{"compound": "boron nitride", "space_group": "F-43m, No. 216", "system": "C_N, charge 0, spin 1/2, about C3v symmetry, nucleus: B with 3 N at 1.53 to 1.54 Å and 1 C at 1.74 Å, 1.74 Å from the atom with the most spin", "method": "PBEsol on HSE06 geometries", "isotropic ¹¹B hyperfine coupling a [MHz]": 23.0, "axial ¹¹B hyperfine coupling b (A∥ = a + 2b) [MHz]": 12.8, "quadrupole coupling eQVzz/h of ¹¹B [MHz]": 0.67, "net spin on the atom (in its Voronoi cell) [electrons]": 0.120}